DFT results

## TaTiCN in C2/m, monoclinic
DFT (LDA) results
average DOS within approximately ±0.4 eV of the Fermi level: 0.373 states/eV per atom